DFT results

Within PBEsol at r2SCAN's lattice, a Ge dopant on an Y site adjacent to a Si dopant on an Y site in cubic O3Y2 (space group #206) (charge 0, C1 symmetry) is found to have an interatomic distance d_Si–O from the defect Si, averaged over 4 adjacent O atoms of 1.692 Å. Si on La's site next to interstitial O in hexagonal La2O3 (space group P-3m1) (charge -1, at a 4-fold site of O, C1 but nearly Cs symmetry) was studied in PBEsol at r2SCAN's lattice (remark: the structure may be metastable in r2SCAN), where its interatomic distance d_Si–O from the defect Si, averaged over 4 adjacent O atoms equals 1.675 Å. A Si dopant on a Zr site adjacent to a Si dopant on a Zr site in m-O2Zr (charge +1, C1 symmetry) was studied in HSE06 at r2SCAN's lattice, where its mean distance from Si to 4 O neighbours for the defect's Si with the shorter distance to its nearest O, 72-site cell, one k-point equals 1.643 Å and its mean distance from Si to 3 O neighbours for the defect's Si with the longer distance to its nearest O, 72-site cell, one k-point equals 1.788 Å.